Computed values

## the reaction SiH3I* → SiH2I* + H* on Si-terminated Mo5Si3(110)
harmonic transition-state theory on rev-vdW-DF2 results
remark: this method missed its lab check on barriers; it probably has a faster way to split; no saddle, as the path falls straight to the products
log10 of the forward rate constant in s⁻¹ at 200 °C: 11.2
log10 of the forward rate constant in s⁻¹ at 300 °C: 11.6
log10 of the forward rate constant in s⁻¹ at 400 °C: 11.8
log10 of the reverse rate constant in s⁻¹ at 300 °C, per site at unit coverages: 5.1
log10 of the fraction of gas-phase collisions with the surface that lead to reaction at 300 °C: 0.0